Formula; Symmetry; Method; Largest lasting moment of a d shell in the paramagnet [μB]; Largest instantaneous moment of a d shell [μB]; Mass enhancement of the quasiparticles
Y3RhGa3Si2; P-62m; PBEsol+DMFT; 0.039; 1.194; 1.012